DFT results

AgCu2Al2In2 (#38)
functional: LDA
remark: doubtful: it includes the strain energy of another functional's geometry
energy of mixing from AgCu2Al4 and AgCu2In4 in the I4mm structure: 59.63 meV/atom